Task: estimate the r2SCAN+rVV10 result for SrSbS₃ [C2/m, monoclinic].
Answer: average volume per atom 26.9 A^3/atom

Q: What does r²SCAN give for Zr₆Pt₂P [P6̄2m, hexagonal]?
A: The density of states at the Fermi energy is 0.82 per eV per atom.